(10$\bar{1}$0)-oriented Zr$_{3}$Co$_{2}$PtAl$_{3}$ surface (space group P$\bar{6}$2m, #189), 6.0 Å film | rVV10 (remark: doubtful: it includes the strain energy of another functional's geometry) | E$_{surf}$: 2.29 J/m²
(11$\bar{2}$0)-oriented Al$_{4}$AsSb$_{3}$ surface (space group P3m1, #156), 6.4 Å film | r2SCAN meta-GGA | E$_{surf}$: 0.61 J/m²
(110)-oriented Ti$_{2}$RuNiSb$_{2}$ surface (space group I$\bar{4}$2d, #122), 8.5 Å film | GGA-PBEsol | E$_{surf}$: 1.79 J/m²
(100)-oriented SrCu$_{2}$As$_{2}$ surface (space group P4/nmm, #129), 4.2 Å film | SevenNet-l3i5 (machine-learned potential) | E$_{surf}$: 0.55 J/m²
(010)-oriented MgHgS$_{2}$ surface (space group Cm, #8), 5.7 Å film | PET-OMAD-S (machine-learned potential) | E$_{surf}$: 0.36 J/m²
(110)-oriented BaSrIn surface (space group F$\bar{4}$3m, #216), 14.4 Å film | HSE03 (remark: doubtful: it includes the strain energy of another functional's geometry) | E$_{surf}$: 0.41 J/m²
(100)-oriented Au$_{4}$GaSnSb$_{2}$ surface (space group I4/mmm, #139), 11.2 Å film | DFT-LDA (remark: doubtful: it includes the strain energy of another functional's geometry) | E$_{surf}$: 0.70 J/m²
(110)-oriented ScZrZn$_{2}$ surface (space group P4/mmm, #123), 4.6 Å film | GGA-PBEsol | E$_{surf}$: 1.67 J/m²
(11$\bar{2}$0)-oriented Co$_{3}$Al$_{4}$ surface (space group R3m, #160), 6.8 Å film | WC (remark: doubtful: it includes the strain energy of another functional's geometry) | E$_{surf}$: 1.78 J/m²
(11$\bar{2}$0)-oriented Al$_{2}$B$_{2}$P$_{3}$As surface (space group P3m1, #156), 5.3 Å film | HSE06 hybrid DFT | E$_{surf}$: 0.58 J/m²
Pd3Au3Ga2 (space group P-62m), (10-10) surface, 18.3 Å film | BEEF-vdW (remark: doubtful: it includes the strain energy of another functional's geometry) | E$_{surf}$: 1.00 J/m²
USi2 (space group I41/amd), (100) surface, 7.7 Å film | GGA-PBEsol | E$_{surf}$: 1.97 J/m²
(100)-oriented Fe$_{2}$Co$_{5}$Si surface (space group Pbam, #55), 9.6 Å film | PET-OMat-S (machine-learned potential) | E$_{surf}$: 2.53 J/m²
RuIrO4 (space group I41md), (100) surface, 9.5 Å film | r2SCAN+rVV10 | E$_{surf}$: 1.95 J/m²
(101)-oriented VCr$_{4}$Al surface (space group P4/mmm, #123), 5.5 Å film | SevenNet-l3i5 (machine-learned potential) | E$_{surf}$: 2.78 J/m²
(11$\bar{2}$0)-oriented IrO$_{3}$ surface (space group R$\bar{3}$c, #167), 7.2 Å film | r2SCAN meta-GGA | E$_{surf}$: 0.99 J/m²